First-principles data

formula, space group, system, method, result
orthorhombic Fe₂IrPt₆, Fmmm, 193Ir Mössbauer parameters, DFT-r2SCAN, isomer shift against Ir metal (Ir) -0.13 mm/s
ZrPdSi, P21/m, -, DFT-r2SCAN, unscreened plasma energy of free electrons 1.87 eV; least unscreened plasma energy over polarisations 1.30 eV; lowest plasmon 17.55 eV; sunlight absorbed by an opaque piece 48 %; daylight through a 10 nm film 19 %; width of hyperbolic range 0.00 eV
monoclinic Sc₂Ti₄In₃C₃, C2/c, -, DFT-r2SCAN, mean Bader charge (Sc) 1.60 e; mean Bader charge (Ti) 1.49 e; mean Bader charge (In) -0.91 e; mean Bader charge (C) -2.14 e
tetragonal IrPt₄Zn₅, P4/mmm, -, DFT-r2SCAN, plasma frequency 6.57 eV; rms Fermi velocity 9.13 ×10⁵ m/s; resistivity times mean free path 11.0 ×10⁻¹⁶ Ω m²; lowest plasma frequency 6.56 eV; highest plasma frequency 6.57 eV; resistivity times mean free path along best axis 10.9 ×10⁻¹⁶ Ω m²
tetragonal HfTi₂InB, P4/mmm, -, DFT-r2SCAN, absorption of a small sphere in water (400 to 700 nm) 10 μm²/μm³; absorption of a small sphere in water (700 to 1350 nm) 3.4 μm²/μm³
orthorhombic La₄InN, Cmcm, -, DFT-r2SCAN, width of hyperbolic range 0.00 eV; mean interband ε2 from 800 to 2500 nm 33
Magnéli phase Ti₉O₁₇, -, -, DFT-HSE06, calculated band gap 1.3 eV
LiRuTeO6, P42nm, -, r²SCAN shifted to the HSE06 gap, refractive index at 589 nm (across c) 2.79; refractive index at 589 nm (along c) 2.80
tetragonal LuPt₂Si₂, P4/nmm, -, DFT-r2SCAN, reflectance (450 nm) 38 %; reflectance (550 nm) 42 %; reflectance (633 nm) 45 %; reflectance (650 nm) 47 %
C20H20MnN2O8, P-1, -, r²SCAN+rVV10, electron mass (at 15° from a) 1.7 m_e; electron mass (along [111]) 3.1 m_e
orthorhombic La₄Ni₃Pt, Pmm2, -, DFT-r2SCAN, volume 23 Å³ per atom
monoclinic Sr₂UNpO₆, P2₁/c, -, r²SCAN+U, mean Bader charge (Sr) 1.60 e; mean Bader charge (U) 2.53 e; mean Bader charge (Np) 2.47 e; mean Bader charge (O) -1.37 e
monoclinic GdNpO₅, C2/c, -, DFT-r2SCAN, energy of formation -3.1 eV per atom
rhombohedral K₄Ce₃InSe₈, R3̄m, -, r²SCAN+rVV10, nearest neighbours (In–Se) 2.87 Å; nearest neighbours (Ce–Se) 2.96 Å; nearest neighbours (K–Se) 3.28 Å
triclinic C₄H₁₂CuN₈, P1̄, -, DFT-HSE06, calculated band gap 3.0 eV
orthorhombic Zr₃GaP, Cmcm, -, DFT-r2SCAN, plasma frequency 2.89 eV; rms Fermi velocity 3.57 ×10⁵ m/s; resistivity times mean free path 22.0 ×10⁻¹⁶ Ω m²; lowest plasma frequency 1.97 eV; highest plasma frequency 3.27 eV; resistivity times mean free path along best axis 16.2 ×10⁻¹⁶ Ω m²
Mg3Ni2Ir3B, P-62m, -, DFT-r2SCAN, log moment slope with log volume 2.14; hydrostatic bulk modulus 176 GPa
meisserite (Na₅UO₂(HSO₄)(SO₄)₃·H₂O), -, -, DFT-HSE06, calculated band gap 3.9 eV
orthorhombic Lu₃BC₃, Cmcm, -, DFT-r2SCAN, states at the Fermi level 0.11 per eV per atom
cubic Cs₂KMoBr₆, Fm3̄m, -, r²SCAN+U+rVV10, mean Bader basin volume (Cs) 42.1 Å³; mean Bader basin volume (K) 19.1 Å³; mean Bader basin volume (Mo) 15.0 Å³; mean Bader basin volume (Br) 40.4 Å³
orthorhombic Ba₂BiMnS₅, Cmc2₁, -, r²SCAN+rVV10, bulk over shear modulus 2.17; longitudinal sound speed 3.86 km/s; transverse sound speed 2.07 km/s; mean sound speed 2.31 km/s; Debye temperature 231 K; minimum lattice thermal conductivity 0.50 W/(m K)
TlMnTeO6, P312, -, DFT-r2SCAN, daylight through a 10 nm film 74 %; width of hyperbolic range 0.11 eV; mean interband ε2 from 800 to 2500 nm 1.2
Mo2Co3Ir3, P-6m2, -, DFT-r2SCAN, mean Bader charge (Mo) 0.99 e; mean Bader charge (Co) 0.07 e; mean Bader charge (Ir) -0.73 e
rhombohedral YRh₄CuSn₂, R3̄m, -, DFT-r2SCAN, shear modulus 45.2 GPa; Young's modulus 123 GPa; Poisson ratio 0.36; density 10.2 g/cm³; hydrostatic bulk modulus 142 GPa; universal anisotropy index 1.6